Simulation summary

diamond cubic Si, As–Pt complex (As_Si–Pt_Si), net magnetization 0 μB (q = +1), 1 μB (q = 0) / DD-r2SCAN (remark: such values missed their lab check) / full width at half maximum of the emission band at 0 K for hole capture at charge 0: 0.12 eV
HfZrO4 (Pc), F on O's site next to interstitial H, on the O site with 1 Hf + 2 Zr neighbours at a mean 2.11 Å, net spin 1 μB at charge +1 and 0 μB at charge 0, in a metastable form at charge 0 / DD-r2SCAN (remark: one charge is never the lowest (negative U); the host also self-traps holes; such values missed their lab check) / full width at half maximum of the emission band at 0 K for hole capture at charge 0: 0.49 eV
o-HfO2 (Pca21, orthorhombic), C dopant on an O site (C_O), O site with Hf coordination number 3 and average bond distance 2.10 Å, supercell moment 1 μB for charge +1, 0 μB for charge 0, metastable atomic arrangement for charge +1 / DD-r2SCAN (remark: such values missed their lab check) / emission bandwidth at 0 K for electron capture by a center of charge +1: 0.50 eV / full width at half maximum of the emission band at 0 K for hole capture at charge 0: 0.52 eV
baddeleyite (ZrO2), Pb dopant on a Zr site (Pb_Zr), net magnetization 0 μB (q = 0), 1 μB (q = -1) / HSE06 (remark: one charge is never the lowest (negative U); the host also self-traps holes; such values missed their lab check) / full width at half maximum of the emission band at 0 K for hole capture at charge -1: 0.59 eV
cubic Y2O3 (Ia-3), Zn on Y's site, on the Y site with 6 O neighbours at a mean 2.28 Å, net spin 0 μB at charge -1 and 1 μB at charge -2 / r²SCAN (remark: it has rearranged away from the named sites; one charge is never the lowest (negative U); one vibration describes it poorly; one charge would lose its carrier to a band; the host also self-traps holes; such values missed their lab check) / full width at half maximum of the emission band at 0 K for hole capture at charge -2: 0.48 eV
hexagonal La2O3 (P-3m1), Bi on La's site, net spin 1 μB at charge -1 and 0 μB at charge -2 / r²SCAN (remark: one charge is never the lowest (negative U); the same atoms are lower as another defect; the host also self-traps holes; such values missed their lab check) / full width at half maximum of the emission band at 0 K for hole capture at charge -2: 0.42 eV
indium gallium zinc oxide (InGaZnO4) (P2/m, monoclinic), W–O complex (W_In–O_i), cations ordered, In site, first shell of 6 O with mean distance 2.19 Å, m_tot = 1 μB at q = +2 and 0 μB at q = +1, metastable (not lowest-energy) state at q = +1 / HISS (remark: one charge is never the lowest (negative U); such values missed their lab check) / emission bandwidth at 0 K for electron capture by a center of charge +2: 0.47 eV
α-Al2O3 (R-3c), Mo on Al's site, net spin 3 μB at charge 0 and 2 μB at charge -1 / HSE06 (remark: such values missed their lab check) / full width at half maximum of the emission band at 0 K for hole capture at charge -1: 0.74 eV
anatase TiO2, Co dopant on a Ti site (Co_Ti), total magnetization (μB): 3 for q = +2, 2 for q = +1, metastable minimum for q = +1 / HISS (remark: the same atoms are lower as another defect; the spin is unsure; such values missed their lab check) / emission bandwidth at 0 K for electron capture by a center of charge +2: 0.58 eV
4H-SiC (P63mc, hexagonal), pair made of a vanadium dopant on a Si site and a H interstitial, quasi-cubic Si site, spin moment 1 μB in charge state +1 and 2 μB in charge state 0 / DD-r2SCAN (remark: such values missed their lab check) / emission bandwidth at 0 K for electron capture by a center of charge +1: 0.35 eV / full width at half maximum of the emission band at 0 K for hole capture at charge 0: 0.33 eV
beta-Ga2O3 (C2/m), Li on Ga's site next to a vacancy of O, on the Ga site with 6 O neighbours at a mean 2.00 Å and the O site with 3 Ga neighbours at a mean 1.87 Å, net spin 1 μB at charge -1 and 0 μB at charge -2, in a metastable form at charge -1 / DD-r2SCAN (remark: one charge is never the lowest (negative U); the host also self-traps holes; such values missed their lab check) / full width at half maximum of the emission band at 0 K for hole capture at charge -2: 0.53 eV
zincblende GaAs (F-43m, cubic), N interstitial (N_i), net magnetization 1 μB (q = 0), 0 μB (q = -1) / HSE06 (remark: such values missed their lab check) / full width at half maximum of the emission band at 0 K for hole capture at charge -1: 0.14 eV
beta-Si3N4, B–O complex (B_Si–O_N), N site with Si coordination number 3 and average bond distance 1.74 Å, supercell moment 1 μB for charge -1, 0 μB for charge -2, metastable atomic arrangement for charge -1 / r²SCAN (remark: one charge is never the lowest (negative U); the pair isn't bound at some charges; such values missed their lab check) / full width at half maximum of the emission band at 0 K for hole capture at charge -2: 0.77 eV
diamond (C), N at a substitutional site (N_C), net magnetization 1 μB (q = 0), 0 μB (q = -1) / HSE06 (remark: such values missed their lab check) / full width at half maximum of the emission band at 0 K for hole capture at charge -1: 0.38 eV
α-quartz SiO2, B–Cu complex (B_Si–Cu_i), total magnetization (μB): 1 for q = -1, 0 for q = -2, metastable minimum for q = -2 / HSE06 (remark: one charge is never the lowest (negative U); such values missed their lab check) / full width at half maximum of the emission band at 0 K for hole capture at charge -2: 0.66 eV
wurtzite AlN (P63mc), Ga on Al's site next to a vacancy of N, net spin 0 μB at charge -1 and 1 μB at charge -2, in a metastable form at charge -1 / r²SCAN (remark: a lower electronic state was found; such values missed their lab check) / full width at half maximum of the emission band at 0 K for hole capture at charge -2: 0.46 eV